DFT results

Crystal; Space group; Case; Functional; Remark; Calculated E_g^dir [eV]
In3Cu5O4; C2; +2% biaxial strain in the (001) plane, other dimensions held; r2SCANh; doubtful; 0.638